First-principles data

DD-PBE0 on HSE06 geometries run on 4H-silicon carbide, point defect Moᵢ, 4H polytype, charge +1, spin 1/2, about C3v symmetry, nucleus: C with 4 Si at 1.88 Å, 5.08 Å from the atom with the most spin, mean of 3 alike finished: isotropic ¹³C hyperfine coupling a = 4.84 MHz, axial ¹³C hyperfine coupling b (A∥ = a + 2b) = 0.64 MHz, net spin on the atom (in its Voronoi cell) = 0.005 electrons
PBEsol on HSE06 geometries run on C (carbon) (Fd3̄m, cubic), N_{C}-Be_{C} pair, charge 0, spin 1/2, about Cs symmetry, nucleus: C with 4 C at 1.53 to 1.55 Å, 4.01 Å from the atom with the most spin, mean of 2 alike finished: isotropic ¹³C hyperfine coupling a = 5.84 MHz, axial ¹³C hyperfine coupling b (A∥ = a + 2b) = 3.37 MHz, net spin on the atom (in its Voronoi cell) = 0.023 electrons